compound; symmetry; theory; mean atomic volume [Å³/atom]
MnSnTeO₆; P3̄1c; r²SCAN+U; 12.2
Rb₂CoO₄; Pnma; r²SCAN+U; 18.1